DFT results

Formula	Space group	System	Theory	Remark	Axial ⁹¹Zr hyperfine coupling b (A∥ = a + 2b) [MHz]
monoclinic zirconia	P21/c, monoclinic	O-site Cl complexed with Zr-site Hf (Cl_O–Hf_Zr), charge 0, spin 1/2, on the O site with 3 Zr at a mean 2.09 Å, about C1 symmetry, nucleus: Zr with 7 O at 2.06 to 2.30 Å, 3.3 Å from the atom with the most spin	HSE06	hardly checked against measurements for such a metal; the orbital term is left out, and may be large; the isotropic part lacks core polarization	-0.68